formula  space group  method  result
K2Cr2SnO6  C2/m  r2SCAN+U  atomic volume 14 Å3/atom
V4AuC2As  P-6m2  r2SCAN  net spin moment 0.1 Bohr magnetons per atom